Calculated properties

Compound, Case, Functional, Remark, Surface-normal component of the infrared intensity per cell [km/mol]
α-cristobalite SiO2(101) with 4.9 single silanols per nm², "band of the C-O stretch of CO bonded to Ru (the lower in wavenumber of 2 such; one mode per cell) at the reacting site after the step Ru(chd)(CO)3 → Ru(chd)(CO)2* + CO (chd = 1,3-cyclohexadiene), 1.6 nm² cell", r2SCAN+rVV10, not checked against measurements; the product may have lower forms, 7.7
clean Si(001)-2×1, "band of the scissor of SnH2 bonded to Ge (one mode per cell) at the reacting site after the step SnH4(g) → SnH3* + H* (at neighbouring atoms of two dimers in one row (bare Si and bare Ge)), 2.4 nm² cell", r2SCAN+rVV10, not checked against measurements; the product may have lower forms, 62